Simulation summary

DFT-HSE06 run on KHS in Cmcm, As replacing S, substituted fraction x = 1/8 finished: calculated maximum gap around the Fermi energy = 1.690 eV, calculated HOMO-LUMO gap = 1.370 eV, total spin moment ms of the cell = 1 Bohr magnetons, maximum spin magnetic moment on a single atom = 0.381 Bohr magnetons